Computed values

Formula & Space group & System & Functional & Remark & Quadrupole coupling eQVzz/h of ⁶⁷Zn [MHz] & Net spin on the atom (in its Voronoi cell) [electrons] \\
\hline
indium gallium zinc oxide (InGaZnO4) & P2/m & aluminum–vacancy defect pair (Al_Ga–V_Zn), Ga and Zn ordered in rows, charge -1, spin 1/2, about C1 symmetry, nucleus: Zn with 4 O at 1.97 to 1.99 Å, 1.99 Å from the atom with the most spin & PBEsol on HSE06 geometries & this charge is never the stable one & 7.79 & 0.010 \\
zinc monoxide (ZnO) & - & fluorine–nitrogen defect pair (F_O–N_O), charge +1, spin 1/2, about Cs symmetry, nucleus: Zn with 3 O at 1.95 to 1.97 Å and 1 N at 2.03 Å, 2.03 Å from the atom with the most spin, mean of 2 alike & PBEsol on HSE06 geometries & - & 9.96 & 0.054 \\